Simulation summary

crystal; symmetry; system; functional; net magnetization [μ_B/atom]
CoPd3B2 (cobalt palladium boride); Fmm2; -; TPSS; 0.00
EuH2 (europium hydride); P42/mnm; -; PBEsol; 2.33
Ru4SiGe; P-6m2; -; r2SCAN+rVV10; 0.43
Cs2Rb2Co2O5; C2/c; -; PBE+U; 0.00
intermetallic CuTaCo2; P4/mmm; lattice fixed to that of TiTaCo2; revPBE; 0.00
FeSb2 (iron antimonide); Pnnm; -; PBE; 0.31
gamma-HMnO2; P21/c; at 8 GPa; MS2; 0.00
CoZnO2 (cobalt zinc oxide); P-6m2; -; vdW-DF-cx; 0.75